Computed values

- H-terminated 4H-SiC(0001) (one H per surface Si atom), etch step (*C)SiH3 → *CH + SiH2(g) (SiH2 leaving; once the site has reacted with 2 H2), simulation cell of 0.98 nm²: RPBE//r2SCAN+rVV10 (remark: r2SCAN+rVV10 missed its lab check on desorption; may include the relief of strain in an etched pit; on the hexagonally stacked one of this polytype's two terraces) energy change on reaction to the separated products 0.54 eV
- gaseous Sn(SMe)4, name: tetrakis(methanethiolato)tin: binary-encounter-Bethe (BEB) theory on G0W0 levels//ωB97X-D3(BJ) (remark: not checked against measurements) electron-impact total ionization cross section (TICS) at 70 eV 33.1 Å², electron-impact total ionization cross section (TICS) at 100 eV 31.0 Å², electron-impact total ionization cross section (TICS) at 200 eV 23.3 Å², electron-impact total ionization cross section (TICS) at 500 eV 13.1 Å², electron-impact total ionization cross section (TICS) at 1000 eV 7.78 Å²
- interstitial O atom in the vicinity of the a-Al2O3/a-InGa3Zn2O8 interface, 1.9 Å into the amorphous InGa3Zn2O8 from interface 1, bonded to 2 Ga + 1 Zn at charge +1, bonded to 1 Ga + 1 In + 1 Zn at charge -2: r²SCAN (remark: one site in one model; the glass itself may hold the carrier; the defect moves or rebonds away from this site; the same calculation in HSE06 missed its lab check) thermodynamic transition level ε(+1/0) relative to the valence band maximum of amorphous InGa3Zn2O8 0.66 eV
- alpha-quartz silicon dioxide (#154), Zr_Si-H_i associate, net spin moment: 0 μB for charge +1, 1 μB for charge 0: HISS + one-dimensional multiphonon theory with HSE06 coupling (remark: one charge is never the lowest (negative U); from an extrapolated curve; depends on where the coupling is taken; such values missed their lab check badly, and real capture can be far faster) direct multiphonon electron capture cross-section at 300 K, charge state +1 1.4e-15 cm²
- initially bare Al(111), then modified (added F: 10.9 per nm²), recoil ejection of F from the surface, kick along the outward normal to the F atom, which has 1 F-Al bond to the surface and is outermost, 0.83 nm² cell at 0 K: r²SCAN bond length d_F–Al to the substrate before the impulse 1.64 Å, Bader charge on the kicked F atom before the kick -0.83 e, mean partial charge from Bader analysis on the aluminum attached to it before momentum transfer 2.54 e
- Si (Fd-3m), Hf on Si's site at the 90° Shockley partial, Burgers vector 1/6⟨112⟩, line along ⟨110⟩, glide plane (111), core structure: glide set, with the double-period reconstruction, one defect per 15.4 Å of line: r²SCAN (remark: this method missed its lab check) binding energy to the dislocation (positive = attractive) at a Fermi level 0.07 eV above the VBM 1.18 eV, binding energy to the dislocation (positive = attractive) at a Fermi level 0.59 eV above the VBM 1.23 eV
- monoclinic HfO2 (P21/c), Ti on Hf's site next to Zr on Hf's site, charge -1, spin 1/2, about C1 symmetry, nucleus: Zr with 7 O at 2.03 to 2.29 Å, part of the defect, 3.85 Å from the atom with the most spin: PBEsol on HSE06 geometries (remark: hardly checked against measurements for such a metal; the isotropic part lacks core polarization) anisotropic component (A∥ − A_iso)/2 of the ⁹¹Zr hyperfine tensor -0.45 MHz
- amorphous In-Zn-O with In:Zn = 5:1, O atom (bonded to 3 In at 2.12 to 2.19 Å), defect-free quenched configuration #3: r²SCAN (remark: such values missed their lab check; a learned potential made the glass) ¹⁷O quadrupolar coupling constant C_Q 5.23 MHz, quadrupole asymmetry parameter η 0.47